Computed values

Ni$_{4}$O$_{16}$VW$_{3}$ in P2, neutral v$_\text{O}$ defect, at the O-rich extreme by r2SCAN meta-GGA => defect formation energy 0.85 eV
AlPtTa in F$\bar{4}$3m, neutral V$_\text{Pt}$ defect, at the Pt-rich extreme by r2SCAN meta-GGA => defect formation energy 5.64 eV
LiIn5Se4S4 in P-42m, neutral In vacancy, In-rich by r2SCAN+rVV10 => defect formation energy 3.44 eV
L12 MnPt$_{3}$ in Pm$\bar{3}$m, neutral V$_\text{Pt}$ defect, at the Pt-rich extreme by r2SCAN meta-GGA => defect formation energy 1.83 eV